First-principles data

0.25 ML O(fcc)/Ir(111)-(2×2), Cl atom (bonded to Ir of the surface) of reacted HCl (split into Cl (on Ir) and H (on Ir)), adsorption density 0.98 nm⁻²; r2SCAN+rVV10 (remark: other products may be lower); Cl–Ir bond length to the surface 2.29 angstrom; height along the surface normal, measured from the adsorbate-free slab's topmost heavy atom 1.1 angstrom